Q: What does MACE-MPA-0 (machine-learned potential) give for Mg3Zn3S2Se4 [Cm]?
A: The incompressibility is 53 GPa.

Task: estimate the DFT (LDA) result for InGaSb2 [R-3m].
Answer: incompressibility 63 GPa

Task: estimate the MACE-MPA-0 (machine-learned potential) result for La2RhCd4Ge2 [I4/mmm].
Answer: incompressibility 52 GPa

Q: What does PET-OMat-S (machine-learned potential) give for Cr3Pt5 [P4/mmm] (same cell size and shape as V3Pt5)?
A: The incompressibility is 165 GPa.